Task: estimate the HSE06 hybrid DFT result for TiSiC₂ (112̄0) (P3m1, no. 156) (9.7 Å film).
Answer: theoretical electronic band gap 1.7 eV

Task: estimate the r2SCAN meta-GGA result for the (100) surface of RuCoSi2 (P21) (9.1 Å film).
Answer: theoretical electronic band gap 0.0 eV

Task: estimate the HSE06 hybrid DFT result for CaCuSn (101̄0) (P6̄2m, no. 189) (12.7 Å film).
Answer: theoretical electronic band gap 0.0 eV

Q: What does HISS give for the (11-20) surface of ScInN2 (P3m1) (8.9 Å film)?
A: The theoretical electronic band gap is 2.5 eV.

Q: What does N12-SX give for a (10-10) film of MgCd2S3 (about 10 Å thick ({211} on the underlying cubic axes))?
A: The theoretical electronic band gap is 1.5 eV.

Task: estimate the v2-sregTM result for NbRh₅ (Cmmm, no. 65).
Answer: theoretical electronic band gap 0.0 eV

Q: What does HSE06 hybrid DFT give for AgCu9 (Pmmm)?
A: The theoretical electronic band gap is 0.0 eV.

Task: estimate the DFT-LDA result for Ag₄CuAuV₂Te₈ (I4̄m2, no. 119).
Answer: theoretical electronic band gap 0.5 eV

When SnSe2 (P-3m1) is measured, the band gap is 0.97 eV (CdI2 type, single crystal, 300 K, indirect, forbidden transitions, optical absorption edge).
Q: What does HSE06 hybrid DFT give for 1T-SnSe2 (P-3m1)?
A: The theoretical electronic band gap is 1.3 eV.

Task: estimate the HSE06 hybrid DFT result for LaPdSi (112̄0) (P6₃/mmc, no. 194) (8.4 Å film).
Answer: theoretical electronic band gap 0.0 eV

Task: estimate the LDA (VWN) result for Ba₂AgSi (R3m, no. 160).
Answer: theoretical electronic band gap 0.0 eV

Task: estimate the HSE06 hybrid DFT result for Sr₅Ca₃Ni₂S₁₂ (R32, no. 155).
Answer: theoretical electronic band gap 1.1 eV

Task: estimate the HISS result for the (001) surface of Ru4Ni (Immm) (19.6 Å film).
Answer: theoretical electronic band gap 0.0 eV

Q: What does HSE06 hybrid DFT give for a (0001) film of Pt₂Au (about 14 Å thick ({111} on the underlying cubic axes), with Ni for the outermost Pt)?
A: The theoretical electronic band gap is 0.0 eV.

Task: estimate the r2SCAN meta-GGA result for Mo₂Mn₃Co (R3̄m, no. 166).
Answer: theoretical electronic band gap 0.0 eV

Q: What does HSEsol give for Mg₂Rh (P6̄2m, no. 189)?
A: The theoretical electronic band gap is 0.0 eV.

Q: What does HSE06 hybrid DFT give for CaAuZn₂ (001) (Cmcm, no. 63) (10.2 Å film)?
A: The theoretical electronic band gap is 0.0 eV.

Task: estimate the HISS result for Mg₂SnSiAs₄ (I4̄, no. 82).
Answer: theoretical electronic band gap 2.2 eV

Q: What does HSE06 hybrid DFT give for SrNiH₆ (112̄0) (R3̄m, no. 166) (9.3 Å film)?
A: The theoretical electronic band gap is 3.1 eV.

Task: estimate the HSE12s result for Ti₂Mo₂Ru (110) (I4/mmm, no. 139) (8.7 Å film).
Answer: theoretical electronic band gap 0.0 eV

Task: estimate the GW (G₀W₀@r2SCAN) result for a sheet of ScSCl (Pmmn, no. 59) (3 layers).
Answer: theoretical electronic band gap 4.0 eV

Task: estimate the evGW0@r2SCAN result for a sheet of Ga₂SeS (P2/m, no. 10) (1 layer).
Answer: theoretical electronic band gap 4.2 eV

Task: estimate the HSE06 hybrid DFT result for Fe₃CoPd₄Mn₄Ni₄ (P2/m, no. 10).
Answer: theoretical electronic band gap 0.0 eV

Q: What does r2SCAN meta-GGA give for Ca₂Mg₃ZnIn (P1̄, no. 2)?
A: The theoretical electronic band gap is 0.0 eV.